At the GFN1-xTB (tight binding) level, PtNi3Si4 (Cmc21) (+1.6% uniaxial strain along [010], other dimensions held) (remark: doubtful: it relaxed to a cell whose proportions differ from the given one's by over 8%) shows an elastic strain energy of 1.808 meV/atom and a σ (uniaxial, tension positive) of 2.005 GPa. According to PET-OMat-S (machine-learned potential), TiTa2Al9 (Fmmm) (+1% equibiaxial strain in (001)) has an elastic strain energy of 2.877 meV/atom and a mean in-plane stress (negative in compression) of 2.855 GPa.